Computed values

compound & case & method & remark & binding energy E$_{b}$ of the antimony 3d5/2 level with respect to the vacuum level of the surface without adsorbates (calibrated to one measured line) [eV] \\
\hline
α-cristobalite SiO2(101) with 4.9 single silanols per nm² & Sb atom (in C6H18SbSi2Zn; bonded to Zn and 2 Si) of the adsorbed product of the step O-ZnCl* + Sb(SiMe3)3 → O-Zn(Sb(SiMe3)2)* + SiMe3Cl (earlier: ZnCl2 binds at O-H and loses Cl as HCl), coverage 0.61 per nm² & PBEsol ΔSCF on r²SCAN+rVV10 geometries & its lab check passed, but had no case like this; its calibration, in a metal, may not carry over; the product may have lower forms & 533.32 \\